According to r2SCAN+U, the (001) facet of AgVP2O7 (P2_1/c) (top layer 2 O, then P2O, 2 O and O) has an outer atoms move out from slab middle (O) of -0.05 Å.
According to r2SCAN, the (100) surface of Cd2Ge2AsP3 (C2) (ending in half a plane of P over CdGe) has an outer atoms move out from slab middle (P) of 0.11 Å.
According to r2SCAN, the (100) facet of Ca3Ga2P4 (C2/c) (top layer Ga, then P) has an outer atoms move out from slab middle (Ga) of -0.43 Å.
According to r2SCAN, the (001) facet of Zr3RuO (Cmcm) (top layer a half-occupied layer of O, then Zr) has an outer atoms move out from slab middle (O) of -0.22 Å.
According to r2SCAN+rVV10, the (111) facet of galena (PbS) (top layer a half-occupied layer of Pb, then S) has an outer atoms move out from slab middle (Pb) of -0.33 Å.
At the r2SCAN level, the (100) facet of CaIn2O4 (Fd-3m) (top layer a half-occupied layer of Ca, then 2 O) shows an outer atoms move out from slab middle (Ca) of -0.78 Å.
At the r2SCAN+rVV10 level, the (100) facet of Pb9O4Br10 (P4/n) (top layer Pb, then Br) shows an outer atoms move out from slab middle (Pb) of -0.33 Å.
At the r2SCAN level, the (101) facet of LaIrPtAl2 (P4/nmm) (top layer La, then IrAl) shows an outer atoms move out from slab middle (La) of -0.18 Å.
At the r2SCAN level, the (101) facet of U3Si2C2 (I4/mmm) (top layer a half-occupied layer of U, then U and C) shows an outer atoms move out from slab middle (U) of -0.36 Å.
At the r2SCAN level, the (010) facet of Ga8Ge (Fmmm) (top layer 3 Ga, then Ga2Ge) shows an outer atoms move out from slab middle (Ga) of -0.02 Å.
According to r2SCAN, the (001) surface of CaSi2B2O8 (Pnma) (ending in CaB2O3 over 2 O) has an outer atoms move out from slab middle (B) of -0.33 Å, an outer atoms move out from slab middle (Ca) of -0.09 Å and an outer atoms move out from slab middle (O) of 0.04 Å.
At the r2SCAN+U level, the (10-11) facet of TiTa3O6 (R-3) (top layer O, then O and Ta) shows an outer atoms move out from slab middle (O) of -0.05 Å.
At the r2SCAN+U level, the (100) facet of trirutile NiSb2O6 (top layer 3 O, then NiSb2) shows an outer atoms move out from slab middle (O) of 0.13 Å.
At the r2SCAN level, the (10-12) facet of ZnFeIrO6 (P-31c) (top layer O, then 2 O, O and FeIr) shows an outer atoms move out from slab middle (O) of 0.13 Å.
According to r2SCAN, the (112) facet of La5Si3 (I4/mcm) (top layer a half-occupied layer of La, then La) has an outer atoms move out from slab middle (La) of -0.28 Å.
At the r2SCAN level, the (001) facet of Ag2SiO3 (P2_12_12_1) (top layer Ag, then O) shows an outer atoms move out from slab middle (Ag) of 0.57 Å.